[r²SCAN on r²SCAN+rVV10 geometries] α-cristobalite SiO2 (101) with silanol number α_OH = 4.9 nm⁻² (single silanols), C atom (in C5H9N2, which has no bond to the surface; bonded to H and 2 N) of reacted 1,3-dimethylimidazol-2-ylidene (turned into C5H9N2 (with H from the slab, with no bond to the surface)), surface coverage 0.61 nm⁻² (remark: other products may be lower): ground-state QTAIM charge of C = 1.00 e, final-state partial charge on C from Bader analysis, including the charge of the core hole = -0.17 e, increase in the adsorbate's Bader electron population with the core hole (an overestimate of the charge transfer) = 0.10